Simulation summary

| Crystal | Symmetry | Case | Method | Remark | Result |
|---|---|---|---|---|---|
| Ga2HfZrP4F2 | Imm2, #44 | - | DFT-PBEsol | - | longest distance from F to its first shell of neighbours 2.207 Å |
| HfF2I2 | Cmmm, #65 | at 1.5 gigapascals | PBE+D3(BJ) | - | longest distance from F to its first shell of neighbours 2.054 Å; change in volume -5.304 % |
| NaLiFe2F6 | Amm2 | -0.5% uniaxial strain along [100] | DFT-PBEsol | - | longest distance from F to its first shell of neighbours 2.269 Å; mean transverse strain 0.161 % |
| K2TeOF4 | Cmcm, #63 | at 20 gigapascals | DFT-r2SCAN | - | longest distance from F to its first shell of neighbours 2.020 Å; change in volume -27.70 % |
| Mg3CoF8 | Cmmm, #65 | biaxially strained by +1% in the (100) plane | DFT-PBEsol | - | longest distance from F to its first shell of neighbours 2.061 Å; strain normal to the (100) plane -0.423 % |
| CsCdF2I | Pmmm, #47 | - | DFT-PBE | - | longest distance from F to its first shell of neighbours 2.306 Å |
| alpha-cesium fluorosulfite | - | biaxially strained by -3% in the (001) plane | DFT-PBEsol | - | longest distance from F to its first shell of neighbours 1.752 Å; strain normal to the (001) plane 2.532 % |
| CuNiF4 | Cmmm, #65 | +1.5% strain applied along the [100] axis | DFT-PBE | doubtful | longest distance from F to its first shell of neighbours 2.086 Å; mean transverse strain -0.452 % |
| Fe4O3F5 | Amm2, #38 | - | DFT-PBE | - | longest distance from F to its first shell of neighbours 2.159 Å |
| Y2PF3 | Cmmm, #65 | at 6 gigapascals | DFT-r2SCAN | - | longest distance from F to its first shell of neighbours 2.153 Å; change in volume -7.956 % |
| CuHfF6 | P-1, #2 | - | DFT-PBEsol | - | longest distance from F to its first shell of neighbours 2.002 Å |
| NaCoZr2F11 | C2/m, #12 | -1% strain applied along the [010] axis | DFT-PBEsol | - | longest distance from F to its first shell of neighbours 2.505 Å; mean transverse strain 0.160 % |
| TlInBi2F8 | Cm, #8 | -0.5% strain applied along the [100] axis | DFT-PBE | - | longest distance from F to its first shell of neighbours 2.480 Å; mean transverse strain 0.142 % |
| Na3HF2 | C2/m, #12 | +1.6% strain applied along the [100] axis | DFT-PBE | - | longest distance from F to its first shell of neighbours 2.392 Å; mean transverse strain -0.338 % |
| germanium difluoride | P212121, #19 | - | rev-vdW-DF2 | - | longest distance from F to its first shell of neighbours 1.917 Å |
| PHF2 | P212121, #19 | biaxially strained by -2.25% in the (001) plane | r2SCAN+D3(BJ) | - | longest distance from F to its first shell of neighbours 1.614 Å; strain normal to the (001) plane 0.708 % |